Calculated properties

When iron cobalt selenide (Fe4CoSe8) [C2/m, monoclinic] is calculated with PET-OMat-S (machine-learned potential), the K0 is 66 GPa.
When the Ta-Pd-Ga compound Ta6PdGa [Pm-3, cubic] is calculated with PET-OMat-S (machine-learned potential), the Hill shear modulus is 71.25 GPa, the Young's modulus E in the Hill approximation is 188.6 GPa, the stiffness matrix element C11 is 359.9 GPa, the stiffness matrix element C12 is 86.43 GPa, the stiffness matrix element C44 is 44.60 GPa and the Poisson's ratio (Voigt–Reuss–Hill average) is 0.323.
We ran r2SCAN meta-GGA on Sc4ZrAg [P4/mmm] and found that its cell length a is 3.240 Å, its lattice parameter c is 13.19 Å, its mass density is 4.544 g/cm^3 and its average nearest-neighbor distance is 3.078 Å.
When AlMo5Si4 [P4/mmm, tetragonal] is calculated with PET-OMAD-S (machine-learned potential), the E_form is -0.2 eV per atom.